With DFT (r2SCAN), we obtain for a Ga atom (bonded to 4 O; 3.61 Å from the defect) at an O vacancy holding one H (charge -1; as H on metal; the missing O was bonded to 1 In, 2 Ga and 1 Zn; nearest metals Ga at 1.8 Å, In at 2.5 Å, Ga at 2.5 Å, Zn at 2.7 Å and Zn at 2.9 Å) in amorphous InGaZnO4 of low density (5.53 g/cm³) (remark: such values missed their lab check; a learned potential made the glass; it may ionize in a larger cell; metals trap two of the electrons, and in HSE06 such forms are almost never as stable as charge +1; includes a lasting rearrangement of the glass) a ⁷¹Ga C_Q of -13.4 MHz and an EFG tensor asymmetry of 0.25. Calculations on a Ga atom (bonded to 5 O; 3.89 Å from the defect) at interstitial H (charge -1; as H on metal; nearest metals Ga at 1.8 Å, In at 1.8 Å, Zn at 2.9 Å, In at 3.0 Å and In at 3.3 Å) in amorphous InGaZnO_x (In/Ga/Zn molar ratio 3/1/2) with HSE06 on r²SCAN geometries (remark: such values missed their lab check; a learned potential made the glass; usually not the lowest form at this charge) yield a ⁷¹Ga C_Q of 4.1 MHz. With DFT (r2SCAN), we obtain for a Ga atom (bonded to 4 O; 3.44 Å from the defect) at interstitial H (charge -1; as a hydroxyl; nearest metals Ga at 2.5 Å, Zn at 2.5 Å, Ga at 2.6 Å, In at 3.0 Å and Zn at 3.4 Å) in amorphous InGaZnO_x (In/Ga/Zn molar ratio 1/3/2) (remark: such values missed their lab check; a learned potential made the glass; metals trap two of the electrons, and in HSE06 such forms are almost never as stable as charge +1) a ⁷¹Ga C_Q of -12.8 MHz and an EFG tensor asymmetry of 0.55. With DFT (r2SCAN), we obtain for a Ga atom (bonded to 5 O; 3.93 Å from the defect) at interstitial H (charge +1; as a hydroxyl; nearest metals Ga at 2.4 Å, In at 2.6 Å, Ga at 2.9 Å, In at 3.0 Å and In at 3.2 Å) in amorphous In-Ga oxide (In:Ga = 1:1) (remark: such values missed their lab check; a learned potential made the glass) a ⁷¹Ga C_Q of -14.0 MHz and an EFG tensor asymmetry of 0.45. With DFT (r2SCAN), we obtain for a Ga atom (bonded to 4 O; 2.98 Å from the defect) at an O vacancy holding two H (charge +2; as one H on metal and a hydroxyl; the missing O was bonded to 1 Ga and 3 Zn; nearest metals Ga at 1.8 Å, Zn at 2.1 Å, Zn at 2.3 Å, Zn at 2.8 Å and Zn at 3.3 Å) in amorphous InGaZnO_x (In/Ga/Zn molar ratio 1/3/6) (remark: such values missed their lab check; a learned potential made the glass; the structure isn't a minimum in HSE06) a ⁷¹Ga C_Q of 11.4 MHz and an EFG tensor asymmetry of 0.45. With LAK on r²SCAN geometries, we obtain for a Ga atom (bonded to 4 O; 3.07 Å from the defect) at interstitial H (charge -1; as a hydroxyl; nearest metals Ga at 2.5 Å, Ga at 2.6 Å, In at 2.8 Å, Ga at 3.1 Å and Ga at 3.1 Å) in amorphous InGaZnO_x (In/Ga/Zn molar ratio 2/1/1) (remark: such values missed their lab check; a learned potential made the glass; it may ionize in a larger cell; metals trap two of the electrons, and in HSE06 such forms are almost never as stable as charge +1; includes a lasting rearrangement of the glass) a ⁷¹Ga C_Q of 6.5 MHz. With r²SCAN with semicore states, we obtain for a Ga atom (bonded to 4 O at 1.81 to 1.89 Å) (the higher in coupling of 2 such) in amorphous InGaZnO_x (In/Ga/Zn molar ratio 1/1/2) (pristine structure from quench run 1) (remark: such values missed their lab check; a learned potential made the glass) a ⁷¹Ga C_Q of 23.7 MHz. Calculations on a Ga atom (bonded to 5 O; 3.32 Å from the defect) at interstitial H (charge -1; as a hydroxyl; nearest metals Ga at 2.4 Å, Ga at 2.4 Å, Ga at 2.4 Å, Ga at 2.5 Å and Ga at 2.8 Å) in amorphous InGaZnO_x (In/Ga/Zn molar ratio 1/4/1) with HSE06 on r²SCAN geometries (remark: such values missed their lab check; a learned potential made the glass; it may ionize in a larger cell; metals trap two of the electrons, and in HSE06 such forms are almost never as stable as charge +1) yield a ⁷¹Ga C_Q of 16.6 MHz. With DFT (r2SCAN), we obtain for a Ga atom (bonded to 5 O; 3.62 Å from the defect) at interstitial H (charge -1; as a hydroxyl; nearest metals In at 2.6 Å, In at 2.7 Å, Ga at 2.9 Å, Ga at 3.0 Å and Ga at 3.2 Å) in non-crystalline In-Ga oxide of metal composition In:Ga = 1:2 (remark: such values missed their lab check; a learned potential made the glass; metals trap two of the electrons, and in HSE06 such forms are almost never as stable as charge +1; includes a lasting rearrangement of the glass) a ⁷¹Ga C_Q of 17.8 MHz and an EFG tensor asymmetry of 0.47. Calculations on a Ga atom (bonded to 4 O; to 5 O without the defect; 3.48 Å from the defect) at an O vacancy (charge +2; the missing O was bonded to 3 Ga; nearest metals Ga at 2.4 Å, Ga at 2.5 Å, Ga at 2.6 Å, Ga at 2.8 Å and Zn at 3.0 Å) in non-crystalline Ga-Zn oxide of metal composition Ga:Zn = 2:1 with LAK on r²SCAN geometries (remark: such values missed their lab check; a learned potential made the glass; includes a lasting rearrangement of the glass) yield a ⁷¹Ga C_Q of 19.4 MHz. Calculations on a Ga atom (bonded to 4 O at 1.82 to 1.88 Å) (the 3rd highest in coupling of 3 such) in amorphous In-Ga oxide (In:Ga = 1:5) (defect-free, quenched sample 1) with DFT (r2SCAN) (remark: such values missed their lab check; a learned potential made the glass) yield a ⁷¹Ga C_Q of -20.0 MHz and an EFG tensor asymmetry of 0.40. With HSE06 on r²SCAN geometries, we obtain for a Ga atom (bonded to 5 O; 3.56 Å from the defect) at an O vacancy holding one H (charge +1; as H on metal; the missing O was bonded to 1 In, 1 Ga and 1 Zn; nearest metals Ga at 1.9 Å, Zn at 2.3 Å, In at 2.6 Å, Zn at 3.0 Å and In at 3.5 Å) in amorphous InGaZnO_x (In/Ga/Zn molar ratio 4/2/3) (remark: such values missed their lab check; a learned potential made the glass) a ⁷¹Ga C_Q of 19.7 MHz.